DFT results

[r2SCAN meta-GGA] La3AuO6 (P2/m): energy above hull (E_hull) = 0.0 meV per atom, cohesion energy = 6.14 eV atom⁻¹, density = 7.59 g/cm^3, formation enthalpy with spin-orbit coupling = -2.928 eV atom⁻¹
[r2SCAN meta-GGA] Rh2Mg3 (I4/mmm): per-atom electron population of the occupied Rh(4d) states = 8.9, E_F-referenced center of mass of the occupied Rh 4d partial DOS = -1.84 eV
[r2SCAN meta-GGA] Sc10Ge3Si3 (P-62m) (remark: metallic, and in good metals electrons carry most of the heat): electronic part of the thermal conductivity at 300 K derived from the electrical resistivity via the W–F law = 8.0 W/(m K), B/G ratio = 1.22, longitudinal sound velocity = 6.99 km s⁻¹, transverse wave speed c_T = 4.37 km s⁻¹, average elastic wave velocity v_m = 4.82 km s⁻¹, Debye temperature T_D = 529 K, minimal lattice thermal conductivity (k_min) = 1.2 W/(m K)
[r2SCAN+rVV10] C20H10Cl2N2O2 (P-1): incompressibility = 20 GPa